Computed values

| formula | symmetry | system | method | remark | result |
|---|---|---|---|---|---|
| a-InGaZnO4 model prepared by cooling at 3 K/ps | - | Zn atom (bonded to 4 O at 1.92 to 2.07 Å), melt-quench model no. 6, without defects | LAK on r2SCAN geometries | such values missed their lab check; a learned potential made the glass | zinc-67 quadrupolar coupling C_Q 22.1 MHz |
| anatase TiO2 | I41/amd | Bi on Ti's site, net spin 0 μB at charge +1 and 1 μB at charge 0 | HSE06 hybrid DFT | one charge is never the lowest (negative U); such barriers missed their lab check, and real ones can be far lower | classical electron capture barrier at charge +1 from the configuration coordinate diagram 0.02 eV; electron capture barrier from Marcus theory (initial charge state +1) 0.02 eV |
| bare Mo(110) | - | loss peak (mostly the antisymmetric C-H stretch of CH3 bonded to N) in the infrared difference spectrum (after less before, reacting groups only, field normal to the surface, 20 cm-1 line width) of the step NMe2* + H* → HNMe2 (earlier: HNMe2 dissociates at a bond to H), 1.1 nm² cell | r2SCAN+rVV10 | such values missed their lab check in r2SCAN+rVV10; the product may have lower forms | harmonic frequency 3028 1/cm |
| wurtzite AlN | - | S–Si complex (S_N–Si_Al), q = +1, point group Cs | PBEsol at r2SCAN's lattice | - | ⟨d(Si–N)⟩ over 3 N neighbors of the defect Si 1.781 Å |
| gaseous Cu(C2H4) | - | name: (ethylene)copper | binary-encounter-Bethe (BEB) theory on G0W0 levels//ωB97X-D3(BJ) | not checked against measurements | total electron-impact ionization cross section at 50 eV 10.1 Å²; total electron-impact ionization cross section at 70 eV 10.6 Å²; total electron-impact ionization cross section at 100 eV 10.5 Å²; total electron-impact ionization cross section at 200 eV 8.86 Å²; total electron-impact ionization cross section at 500 eV 5.77 Å²; total electron-impact ionization cross section at 1000 eV 3.72 Å² |
| TS of the protolysis SiF4(g) + (CH3)3CNH2(g) → SiF3NHC(CH3)3(g) + HF(g) | - | along the singlet reaction coordinate | ωB97X-D3(BJ) | - | imaginary frequency magnitude 675 1/cm; Hirshfeld partial charge summed over the first reactant's atoms -0.27 e |
| wurtzite GaN | P6_3mc, hexagonal | Sn–F complex (Sn_Ga–F_i), charge +1, spin 1/2, about C1 symmetry, nucleus: Ga with 4 N at 1.89 to 1.95 Å, 1.89 Å from the atom with the most spin | HSE06 hybrid DFT | the isotropic part lacks core polarization | gallium-69 hyperfine parameter along the principal axis of weakest coupling -102 MHz; intermediate-magnitude principal value of the ⁶⁹Ga hyperfine tensor -108 MHz; largest-magnitude principal value of the ⁶⁹Ga hyperfine tensor -110 MHz |
| bilayer of WSiGeN4 (N-Ge-N-W-N-Si-N from the bottom) on MoSi2N4 in AbBcBbA CbBaBbC stacking | - | site order bottom to top, uppercase = anion, coherently strained layers | rev-vdW-DF2 | not checked against measurements | VBM energy with the top-side vacuum level set to zero -4.952 eV; E_CBM w.r.t. the vacuum above the top surface -3.414 eV |
| Ti3SiC2 | P63/mmc | Hf on Si's site | r2SCAN meta-GGA | - | net Bader charge of hafnium 0.36 e; Hf magnetic moment 0.18 μB; relaxation volume 7.5 Å³; minimum Hf-Ti distance 2.77 Å; minimum Hf-Si distance 2.95 Å |
| a 6-layer stack of BN in Ab Bc Ab Bc Ca Bc stacking | - | sites lettered from the bottom, anions in capitals | rev-vdW-DF2 with spin-orbit coupling | not checked against measurements | E_VBM(K) − E_vac (top side) -5.896 eV; share of the VBM partial charge density in layer 1 from the bottom 98 %; share of the VBM partial charge density in layer 2 from the bottom 0.00 %; share of the VBM partial charge density in layer 3 from the bottom 2 %; share of the VBM partial charge density in layer 4 from the bottom 0.00 %; share of the VBM partial charge density in layer 5 from the bottom 0.00 % |
| Ge(100)-(2×1), with one SH and one H on each dimer, and every SH on the same side of the row | - | reaction S-H* + WF6 → S-WF5* + HF (first ligand exchange), 1.28 nm² cell | r2SCAN+rVV10 | - | length of the newly formed W-S bond in the product 2.28 Å |
| reaction Ir(acac)(CO)2* → Ir(acac)(CO)* + CO* on Ir(211) precovered with 7.7 CO per nm² | - | 1.82 nm² cell, acac: acetylacetonate | rev-vdW-DF2 | this method missed its lab check on clean surfaces' barriers; an adsorbed state may be short-lived; it may split as it lands | E_TS − E_IS, with the adsorbed reactant as initial state 0.10 eV |